With hybrid DFT (HSE06), we obtain for polar orthorhombic (Pca21) ZrO2 with Ba on 3.12% of the cation sites and W on 3.12% of the cation sites (stress-free, one quasi-random Zr30BaWO64 cell, single domain, axis 1 the long one and 3 along the polarization as counted from fluorite) (remark: not checked against measurements) a piezoelectric tensor component e33 of -1.93 C/m², a piezoelectric tensor component e31 of -3.29 C/m², a piezoelectric tensor component e32 of -1.80 C/m², a piezoelectric tensor component e15 of -0.50 C/m² and a piezoelectric tensor component e24 of 0.63 C/m².
Calculations on polar orthorhombic (Pca21) Hf0.5Zr0.5O2 with Mg on 6.25% of the cation sites and W on 6.25% of the cation sites (stress-free, one quasi-random Hf14Zr14Mg2W2O64 cell, single domain, axis 1 the long one and 3 along the polarization as counted from fluorite) with DFT-PBEsol (remark: not checked against measurements) yield a piezoelectric tensor component e33 of -1.50 C/m², a piezoelectric tensor component e31 of -2.02 C/m², a piezoelectric tensor component e32 of -1.56 C/m², a piezoelectric tensor component e15 of -0.32 C/m² and a piezoelectric tensor component e24 of 0.71 C/m².
With DFT (LDA), we obtain for Mg-doped, O-deficient Pca2_1 HfO2 with Mg on 3.12% of cation sites and O vacancies on 1.56% (charge-compensating) plus 3.12% (uncompensated) of the O sites (stress-free, one quasi-random Hf31MgO61 cell, single domain, axis 1 the long one and 3 along the polarization as counted from fluorite) (remark: not checked against measurements) a piezoelectric tensor component e33 of -1.60 C/m², a piezoelectric tensor component e31 of -1.08 C/m², a piezoelectric tensor component e32 of -1.28 C/m², a piezoelectric tensor component e15 of -0.14 C/m² and a piezoelectric tensor component e24 of 0.67 C/m².